Simulation summary

Q: What does r2SCAN meta-GGA give for interstitial hydrogen (H_{i}) diffusion in NiSi (nickel silicide) (Pnma, #62) (remark: not checked against measurements)?
A: The migration barrier for 3D diffusion without ZPE correction is 0.49 eV and the migration energy for three-dimensional diffusion including zero-point energy is 0.48 eV.

Task: estimate the r2SCAN meta-GGA result for interstitial hydrogen (H_{i}) diffusion in WN (tungsten nitride) (Pm-3m, #221) (remark: not checked against measurements).
Answer: migration barrier for 3D diffusion without ZPE correction 1.84 eV and migration energy for three-dimensional diffusion including zero-point energy 1.79 eV

Task: estimate the r2SCAN meta-GGA result for interstitial oxygen (O_{i}) diffusion in Pd2Si (palladium silicide) (P-62m, #189) (remark: not checked against measurements; reaching this path from the most stable site may cost more).
Answer: migration barrier for 3D diffusion without ZPE correction 1.72 eV and migration energy for three-dimensional diffusion including zero-point energy 1.74 eV

Q: What does r2SCAN+rVV10 on rescaled r2SCAN geometries give for H migration by the interstitial mechanism in OsAl (Pm-3m) (remark: not checked against measurements)?
A: The migration barrier for 3D diffusion without ZPE correction is 0.24 eV and the 3D diffusion barrier with r2SCAN zero-point correction is 0.19 eV.

Q: What does PBEsol on rescaled r2SCAN geometries give for interstitial hydrogen (H_{i}) diffusion in Ni-Al compound Ni3Al (Pm-3m, #221) (remark: not checked against measurements; run without spin, though r2SCAN would give the crystal moments)?
A: The migration barrier for 3D diffusion without ZPE correction is 1.19 eV and the 3D diffusion barrier with r2SCAN zero-point correction is 1.24 eV.

Q: What does r2SCAN+rVV10 on rescaled r2SCAN geometries give for interstitial hydrogen (H_{i}) diffusion in V (Im-3m, #229) (remark: the same calculation in r2SCAN missed its lab check on activation energies; run without spin, though r2SCAN would give the crystal moments)?
A: The migration barrier for 3D diffusion without ZPE correction is 0.10 eV and the 3D diffusion barrier with r2SCAN zero-point correction is 0.05 eV.

Task: estimate the r2SCAN+rVV10 on rescaled r2SCAN geometries result for interstitial fluorine (F_{i}) diffusion in Mo-Al compound Mo3Al (Pm-3n, #223) (remark: not checked against measurements).
Answer: migration barrier for 3D diffusion without ZPE correction 0.41 eV and 3D diffusion barrier with r2SCAN zero-point correction 0.39 eV

Q: What does PBEsol on rescaled r2SCAN geometries give for interstitial hydrogen (H_{i}) diffusion in Re (P63/mmc, #194) (remark: the same calculation in r2SCAN missed its lab check on activation energies)?
A: The migration barrier for 3D diffusion without ZPE correction is 0.79 eV and the 3D diffusion barrier with r2SCAN zero-point correction is 0.86 eV.

Task: estimate the PBEsol on rescaled r2SCAN geometries result for interstitial fluorine (F_{i}) diffusion in TiSi2 (titanium silicide) (Fddd, #70) (remark: not checked against measurements).
Answer: migration barrier for 3D diffusion without ZPE correction 0.53 eV and 3D diffusion barrier with r2SCAN zero-point correction 0.53 eV

Task: estimate the r2SCAN+rVV10 on rescaled r2SCAN geometries result for N migration by the interstitial mechanism in W (Im-3m) (remark: the same calculation in r2SCAN missed its lab check on diffusivities).
Answer: migration barrier for 3D diffusion without ZPE correction 0.88 eV and 3D diffusion barrier with r2SCAN zero-point correction 0.86 eV

Q: What does r2SCAN meta-GGA give for interstitial hydrogen (H_{i}) diffusion in Ta2C (tantalum carbide) (P-3m1, #164) (remark: not checked against measurements)?
A: The migration barrier for 3D diffusion without ZPE correction is 2.86 eV and the migration energy for three-dimensional diffusion including zero-point energy is 2.87 eV.

Q: What does r2SCAN meta-GGA give for F migration by the interstitial mechanism in HfN (Fm-3m) (remark: not checked against measurements)?
A: The migration barrier for 3D diffusion without ZPE correction is 1.87 eV and the migration energy for three-dimensional diffusion including zero-point energy is 1.84 eV.

Task: estimate the PBEsol on rescaled r2SCAN geometries result for P migration by the interstitial mechanism in Cu (Fm-3m) (remark: not checked against measurements).
Answer: migration barrier for 3D diffusion without ZPE correction 0.64 eV and 3D diffusion barrier with r2SCAN zero-point correction 0.62 eV

Task: estimate the r2SCAN+rVV10 on rescaled r2SCAN geometries result for interstitial oxygen (O_{i}) diffusion in Pd (Fm-3m, #225) (remark: the same calculation in r2SCAN missed its lab check on diffusivities; run without spin, though r2SCAN would give the crystal moments).
Answer: migration barrier for 3D diffusion without ZPE correction 0.78 eV and 3D diffusion barrier with r2SCAN zero-point correction 0.75 eV

Task: estimate the PBEsol on rescaled r2SCAN geometries result for interstitial bromine (Br_{i}) diffusion in Rh (Fm-3m, #225) (remark: not checked against measurements; the small cell strains the interstitial, raising its energy; the small cell strains the saddle, raising its energy).
Answer: migration barrier for 3D diffusion without ZPE correction 1.43 eV and 3D diffusion barrier with r2SCAN zero-point correction 1.42 eV

Q: What does r2SCAN+rVV10 on rescaled r2SCAN geometries give for interstitial oxygen (O_{i}) diffusion in Ru-Al compound RuAl (Pm-3m, #221) (remark: not checked against measurements)?
A: The migration barrier for 3D diffusion without ZPE correction is 1.79 eV and the 3D diffusion barrier with r2SCAN zero-point correction is 1.76 eV.